Calculated properties

According to ωB97M-V/C-PCM//B3LYP-D4, water-induced Si–N bond scission in aqueous SiF₃-NHSi(CH₃)₃ (a molecular model of SiCN) (extra explicit H2O: 3, medium: pure water, mechanism: associative) (remark: this method missed its lab check; the change with temperature is unreliable; rough, as its top isn't a saddle; ωB97M-V's Si-N barriers are far below those from measured etch rates) has a log10 of the Eyring rate per bond in s⁻¹ (80 °C, in pure water) of 5.8 and a log10 of the Eyring rate per bond in s⁻¹ (160 °C, in pure water) of 5.4.

According to HISS, an Au_Si-Ga_Si pair in Si-I (spin state with total moment 1 μB for defect charge +1 and 2 μB for defect charge 0) (remark: the spin is unsure; such values missed their lab check) has a vertical emission energy if radiative (electron capture at charge +1) of 1.07 eV, a vertical photoionization energy (electron release from charge 0) of 1.28 eV, a vertical emission energy if radiative (hole capture at charge 0) of 0.14 eV and a vertical photoionization energy (hole release from charge +1) of 0.36 eV.